{"compound": "HCO(ads) on CH2CHCH2-precovered Ir(211) with a CH2CHCH2 areal density of 1.8 × 10^14 cm⁻²", "system": "in-plane cell area 1.09 nm²", "method": "rev-vdW-DF2", "shortest bond from adsorbate C to surface Ir [Å]": 1.94, "shortest bond from adsorbate O to surface Ir [Å]": 2.11, "C-H bond length within the adsorbate [Å]": 1.11, "C-O bond length within the adsorbate [Å]": 1.28}